Computed values

r2SCAN run on trigonal Ra3Si6O9N4 [P3] finished: mean atomic volume = 14.7 A^3/atom
r2SCAN run on Y2Pd3PtAl2 [P3m1] finished: L* (CIELAB colour) = 76, CIE a* = 13, b* value = 16, C* value in CIELAB color space = 21
r2SCAN run on monoclinic La4RhSn2 [P21/m], Mössbauer hyperfine parameters of 119Sn finished: ⟨δ⟩ relative to CaSnO3 or SnO2 = 1.88 mm/s
r2SCAN + SOC run on YAtBr2 [C2/m] finished: r²SCAN energy gap with spin-orbit interaction = 2.61 eV
r2SCAN+rVV10 run on orthorhombic CaY2Se4 [Imma] finished: heat of formation = -2.22 eV atom⁻¹
r2SCAN + SOC run on monoclinic Li2CeSe3 [C2/m] finished: valence-band spin splitting = 0.00 meV, valence-band spin-splitting coefficient α = 0.00 eV Å, conduction-band spin splitting Δ_c = 0.00 meV, linear spin-splitting coefficient of the conduction band = 0.00 eV Å
r2SCAN run on HfNb6Mo2 [C2/m] finished: volume-normalised absorption cross-section of a small spherical particle in water over 400–700 nm = 12 μm²/μm³, volume-normalised absorption cross-section of a small spherical particle in water over 700–1350 nm = 4.0 μm²/μm³
r2SCAN + SOC run on monoclinic BiGaO3 [P21/c] finished: valence-band spin splitting = 0.00 meV, valence-band spin-splitting coefficient α = 0.00 eV Å, conduction-band spin splitting Δ_c = 0.00 meV, linear spin-splitting coefficient of the conduction band = 0.00 eV Å
r2SCAN run on orthorhombic NiRh4Ga3 [Pmmm] finished: n(Ga 4p) per atom summed over filled states = 2.1, centre of gravity of the occupied Ga 4p states with respect to the Fermi energy = -4.55 eV
r2SCAN+rVV10 run on Sr2AgZrSe5 [Cmc21] finished: mean atoms-in-molecules (AIM) basin volume for Ag = 20.7 Å3, mean atoms-in-molecules (AIM) basin volume for Sr = 19.0 Å3, mean atoms-in-molecules (AIM) basin volume for Zr = 13.8 Å3, mean atoms-in-molecules (AIM) basin volume for Se = 31.5 Å3
r2SCAN+U run on monoclinic V3(PO4)2 [P21/c] finished: net spin moment = 0.00 Bohr magnetons per atom
r2SCAN run on rhombohedral Ni [R-3m] finished: distance between nearest nickel atoms = 2.46 Å